First-principles data

Within SevenNet-0 (machine-learned potential), monoclinic Sr6Ag3AlSn2 in C2, #5 (+1% [001] uniaxial strain) is found to have a lowest optical phonon frequency at Γ (imaginary shown as negative) of 45.99 1/cm.
Within MACE-MPA-0 (machine-learned potential), monoclinic InB3Sb4 in Cm, #8 is found to have a lowest optical phonon frequency at Γ (imaginary shown as negative) of 53.80 1/cm.
rock-salt ZrC in Fm-3m (-3% biaxial strain in the (110) plane) was studied in PET-OMAD-S (machine-learned potential), where its lowest optical phonon frequency at Γ (imaginary shown as negative) equals 414.3 1/cm.
monoclinic ordered In0.5Al0.25Ga0.25P0.75As0.25 in Cm, #8 ((010)-plane biaxial strain: +1%, cell clamped out of plane) was studied in r2SCAN, where its lowest optical phonon frequency at Γ (imaginary shown as negative) equals 69.29 1/cm.